First-principles data

| Compound | Space group | Functional | Result |
|---|---|---|---|
| orthorhombic HfO9Sr3Zr2 | Cmmm | PBE | formation energy per atom -3.32 eV/atom |
| Rb2AgPO4 | P21/m | vdW-DF | effective mass of electrons 0.48 m0 |